Computed values

| Compound | System | Method | Remark | Thermodynamically stable charge state with the Fermi level at the Si valence band maximum [e] | Thermodynamically stable charge state for E_F at the Si CBM [e] |
|---|---|---|---|---|---|
| a Si vacancy near the interface of Si4O5N2 on Si(001) | 7.7 Å into the Si from interface 1, at a site bonded to 4 Si | HISS | one site in one model; shallow levels aren't counted; a nearby site is lower; a lower state of another sort isn't counted; a broken-symmetry spin state | 1 | -2 |
| an O vacancy near the interface of HfO2/SiO2 on Si(001) | 0.8 Å into the amorphous SiO2 from interface 3, the second interface of SiO2 with HfO2, at a site bonded to 2 Hf + 1 Si | HISS | one site in one model; shallow levels aren't counted; the defect moves or rebonds away from this site | 2 | 0.00 |
| near-interface Al_Si in the SiO2/Si(001) system | 3.6 Å into the Si from interface 1 | HISS | one site in one model; shallow levels aren't counted | 0.00 | -1 |
| Si vacancy with added H near the interface of Si2N2O on Si(001) | 3.5 Å into the Si from interface 1 | HISS | one site in one model; shallow levels aren't counted; a broken-symmetry spin state | 1 | -1 |
| Si vacancy with added H near the interface of HfO2 on Si(001) | 3.1 Å into the Si from interface 1, the upper (001) face of Si against HfO2 | HISS | one site in one model; shallow levels aren't counted; the passivant doesn't stay bonded at the defect; includes a wider rearrangement of the stack; its rebonding leaves an atom further out short of a bond; the defect moves or rebonds away from this site; its depth differs with its charge | 3 | -1 |